harmonic transition-state theory on RPBE//rev-vdW-DF2 run on reaction Ru(C2H5)Cp(CO)2* → Ru(C2H4)Cp(CO)2* + H* on Ru(0001) precovered with 1.3 (Cp) per nm², slab cell with a surface area of 1.59 nm² (remark: may be too fast, as any rise to the separated fragments isn't counted) finished: log10 of the forward rate constant in s⁻¹ (200 °C) = 2.6, log10 of the forward rate constant in s⁻¹ (300 °C) = 4.3, log10 of the forward rate constant in s⁻¹ (400 °C) = 5.6, log10 of the reaction probability per collision from the gas (300 °C, if the layer doesn't block it) = -13.0
harmonic transition-state theory on rev-vdW-DF2 run on loss of one H atom from adsorbed CH3NC to the Mo(111) surface, leaving CH2NC* and H* (remark: this method missed its lab check on barriers) finished: log10 of the forward rate constant in s⁻¹ (200 °C) = 6.4, log10 of the forward rate constant in s⁻¹ (300 °C) = 7.5, log10 of the forward rate constant in s⁻¹ (400 °C) = 8.2, log10 of the backward rate constant in s⁻¹ (300 °C, per site at unit coverages) = 5.9